First-principles data

zinc-blende InP (space group F-43m), Mg on In's site next to P on In's site, charge +1, atom: P with 4 P at 2.21 to 2.25 Å, part of the defect / HSE06 ΔSCF on r2SCAN geometries (remark: such values missed their lab check, which had only other elements; one k-point can split like atoms by about 0.3 eV) / P 2p BE shift vs. pristine crystal 3.58 eV
hexagonal GeO2, phosphorus–vacancy defect pair (P(Ge)–V(O)), charge -1, atom: P with 4 O at 1.48 to 1.59 Å, part of the defect / HSE06 ΔSCF on r2SCAN geometries (remark: such values missed their lab check, which had only other elements) / P 2p core-level binding energy shift relative to substitutional P on the Ge site in charge state +1 -2.21 eV